Computed values

## Ti7MnGe4 in C2/m
GGA-PBEsol results
distance from manganese to the closest atom in its first coordination shell: 2.522 Å
longest Mn–neighbour distance in the first coordination sphere: 2.545 Å